| Crystal | Symmetry | Method | Shortest Pt–Sn distance [Å] |
|---|---|---|---|
| PtSn | Pnma | DFT-r2SCAN | 2.67 |